Computed values

4H-CSi, point defect B_{C}, 4H phase, +1 charge state, spin-1 state, on the C k site, near-Cs symmetry by HSE06 (remark: the ground state is unsure) → net spin on all the B atoms 0.58 electrons, net spin on all the C atoms 1.07 electrons, net spin on all the Si atoms 0.34 electrons
quartz (O2Si) (P3221), C_{O}–B_{Si} complex, charge state -1, total spin 1, approximate point group C1 by HSE06 → net spin on all the B atoms 0.01 electrons, net spin on all the C atoms 1.67 electrons, net spin on all the O atoms 0.23 electrons, net spin on all the Si atoms 0.10 electrons
h-BN (P63/mmc), H_{i}–v_{N} complex, S = 1/2 center of roughly Cs symmetry in charge state +1, lattice constants from experiment by r2SCAN on HSE06 geometries (remark: this charge is never the stable one) → net spin on all the B atoms 0.74 electrons, net spin on all the H atoms 0.12 electrons, net spin on all the N atoms 0.14 electrons
diamond cubic Si (Fd-3m), In_{Si}–B_{Si} complex, charge state -1, total spin 1/2, approximate point group C3v by PBEsol on HSE06 geometries → net spin on all the B atoms 0.19 electrons, net spin on all the In atoms 0.08 electrons, net spin on all the Si atoms 0.73 electrons